DFT results

## Ti-Ta compound Ti5Ta (space group Cmmm)
PET-OMat-S (machine-learned potential) results
volume: 17.4 Å³ per atom

## NbNiCuAl (space group F-43m)
r2SCAN-L results
volume: 13.6 Å³ per atom

## TiAs2S6 (space group R3), -0.75% (0001) biaxial strain
r2SCAN+D3(BJ) results
volume: 23.2 Å³ per atom

## TiSi (space group P63/mmc)
PET-OMAD-S (machine-learned potential) results
volume: 14.6 Å³ per atom

## Bi2Zn2MgCaN6 (space group P1)
r2SCAN+D3(BJ)-ATM results
volume: 14.8 Å³ per atom

## AlGaBP3 (space group Imm2)
PBEsol+D3(BJ)-ATM results
volume: 16.8 Å³ per atom

## BaRh2In (space group R-3m)
r2SCAN+D3(BJ) results
volume: 25.4 Å³ per atom

## GaSiCN (space group P3m1)
PET-OMat-S (machine-learned potential) results
volume: 11.0 Å³ per atom